With rigid-ion Morse (force field), we obtain for ordered Ca₀.₅Sr₀.₅TiO₃ in Fm3̄m a shear modulus (Hill average) of 100.5 GPa, a Young's modulus (Hill average) of 252.7 GPa, an elastic constant C11 of 271.0 GPa, an elastic constant C12 of 124.1 GPa, an elastic constant C44 of 124.0 GPa and a Poisson's ratio (Hill average) of 0.257.

With DFT (LDA), we obtain for SnTe₂ in P6₃mc a volume of 30 Å³/atom.

Calculations on ordered Sn₀.₂₅Ge₀.₂₅Si₀.₅O₂ in Immm with DFT-PBE yield a volume of 10 Å³/atom.

Calculations on IrPtO₄ in Cmmm with DFT-PBEsol yield a lattice constant a of 6.350 Å, a lattice constant b of 6.386 Å, a lattice constant c of 3.185 Å, a density of 11.60 g/cm³ and a mean distance to the nearest neighbour of 1.967 Å.

With DFT-PBE, we obtain for CdIn2Se4 in Aem2 (on the lattice of ZnIn2Se4) a calculated band gap of 0.7 eV. Measurements on unstrained CdIn2Se4 (α, P-42m) find a band gap of 1.55 eV (indirect, photoconductivity).

With r²SCAN+SOC, we obtain for Li2RhIn in F-43m (at 5 GPa) a volume of 15 Å³/atom.

With vdW-DF2, we obtain for Sn2TiN2O in I4/mmm (remark: doubtful: it includes the strain energy of another functional's geometry) a formation energy of -0.6 eV/atom.

Calculations on HfTiO4 in P21 (-0.8% biaxial strain in the (001) plane) with PET-OMat-S (machine-learned potential) yield a volume of 11 Å³/atom.

With DFT-PBEsol, we obtain for AlB2-type TiB2 in P6/mmm (+1.12% shear strain between [0001] and [1-100]) a lowest optical phonon at the zone centre (negative if imaginary) of 515.1 cm⁻¹.

With r²SCAN+rVV10, we obtain for CuGe₂TiO₅ in P3m1 (on the lattice of CuGe2SnO5) a density of states within about 0.2 eV of the Fermi level of 0.335 states/eV per atom.

With DFT-PBE, we obtain for Pb2MgMoO6 in I4/m (-1% biaxial strain in the (001) plane) a mean electron effective mass of 1.02 m_e.

Calculations on Pt₂CuAl₆ in I4/mmm (+1.5% biaxial strain in the (001) plane) with DFT-PBE (remark: doubtful) yield an energy relative to the unstrained cell of 3.591 meV/atom.

Calculations on YCd₃ in Fm3̄m with rev-vdW-DF2 yield a bulk modulus of 60 GPa.

With PW91, we obtain for a sheet of NbWTe4 (+0.75% uniaxial strain in its plane, at right angles to a shortest lattice vector) a density of states within about 0.2 eV of the Fermi level of 0.658 states/eV per atom.

With DFT-PBEsol, we obtain for Na₂TiMoO₆ in R3 (-3% biaxial strain in the (0001) plane) a strain normal to the (0001) plane of 2.217 %.

With SCAN, we obtain for HfPtSe₄ in P2/m (remark: doubtful: it includes the strain energy of another functional's geometry) a formation energy of -0.9 eV/atom.